First-principles data

HSE06 on r2SCAN geometries run on InGaZnO4 (amorphous, low density, 5.24 g/cm³), Zn atom (bonded to 3 O at 1.85 to 1.91 Å), defect-free, melt-quenched sample 1 (remark: such values missed their lab check; a learned potential made the glass) finished: ⁶⁷Zn C_Q = 53.4 MHz
HSE06 on r2SCAN geometries run on a-In–Ga–Zn–O with cation ratio In:Ga:Zn = 5:1:6, Zn atom (bonded to 3 O and 1 H; to 4 O without the defect; 1.74 Å from the defect) at interstitial H (charge -1; as H on metal; nearest metals Zn at 1.7 Å, Zn at 1.7 Å, Zn at 1.8 Å, In at 2.9 Å and Zn at 3.3 Å) (remark: such values missed their lab check; a learned potential made the glass; usually not the lowest form at this charge; includes a lasting rearrangement of the glass) finished: ⁶⁷Zn C_Q = 24.0 MHz
HSE06 on r2SCAN geometries run on amorphous In-Ga-Zn oxide (In:Ga:Zn = 3:1:1), Zn atom (bonded to 4 O; 2.29 Å from the defect) at interstitial H (charge -1; as H on metal; nearest metals Zn at 1.7 Å, In at 1.9 Å, Zn at 2.3 Å, In at 2.7 Å and In at 3.3 Å) (remark: such values missed their lab check; a learned potential made the glass; usually not the lowest form at this charge; includes a lasting rearrangement of the glass) finished: ⁶⁷Zn C_Q = 31.3 MHz
LAK on r2SCAN geometries run on amorphous In-Zn-O with In:Zn = 1:3, Zn atom (bonded to 4 O; 2.99 Å from the defect) at interstitial H (charge -1; as H on metal; nearest metals Zn at 1.7 Å, Zn at 1.8 Å, In at 2.7 Å, Zn at 2.7 Å and Zn at 2.9 Å) (remark: such values missed their lab check; a learned potential made the glass; usually not the lowest form at this charge) finished: ⁶⁷Zn C_Q = -18.9 MHz